Simulation summary

BEEF-vdW run on Sr2Pt2GaAl (Ibam) finished: density of electronic states g(E) within roughly 0.4 eV on either side of the Fermi level = 0.566 states/eV per atom
DFT (r2SCAN) run on Ni9Zr2Y (#123), neutral nickel vacancy (V_Ni) (site 4 of 4), 48-atom simulation cell (remark: doubtful) finished: density of electronic states g(E) within roughly 0.4 eV on either side of the Fermi level = 0.423 states/eV per atom
TM run on Mn3Ge (P63/mmc) finished: density of electronic states g(E) within roughly 0.4 eV on either side of the Fermi level = 1.024 states/eV per atom, spin polarisation in the vicinity of the Fermi level = 12.94 %, largest local spin magnetic moment μ_spin = 1.642 μB; vs measured: ordered moment 2 μB (hexagonal, for Mn, neutron diffraction)
DFT (PBEsol) run on Fe9NbTa2 (#166), neutral iron vacancy (V_Fe) (site 2 of 3), 36-atom simulation cell finished: density of electronic states g(E) within roughly 0.4 eV on either side of the Fermi level = 1.243 states/eV per atom, spin polarisation in the vicinity of the Fermi level = -7.19 %, total magnetization of the cell = 22.89 μB, largest local spin magnetic moment μ_spin = 1.536 μB